First-principles data

Within r2SCAN-L, GaO (Imm2) is found to have a conduction-band effective mass of 0.25 m₀.
Within DFT-PBEsol, OsTlBr6 (R-3m) (+0.75% uniaxial strain along [11-20]) (remark: doubtful) is found to have a conduction-band effective mass of 1.04 m₀.
Within HLE17, MgC2 (P42/mnm) ((100) in-plane biaxial strain of +3%) is found to have a conduction-band effective mass of 0.52 m₀.
LaY4LuO9 (Cm) was studied in TASK, where its conduction-band effective mass equals 1.10 m₀.
Within MS1, Rb2LaYTe4 (P2/m) (remark: doubtful) is found to have a conduction-band effective mass of 0.57 m₀.
Mg3Sn2ZnO6 (P4mm) (at 1.5 GPa) was studied in DFT (LDA), where its conduction-band effective mass equals 0.34 m₀.
Within DFT-r2SCAN, wurtzite-derived Zn2PN3 (ε_[100] = -2.4%, uniaxial) is found to have a conduction-band effective mass of 0.34 m₀.
Within DFT-PBEsol, K3SeO4F (I4/mcm) (+0.75% shear strain between [100] and [001]) is found to have a conduction-band effective mass of 0.66 m₀.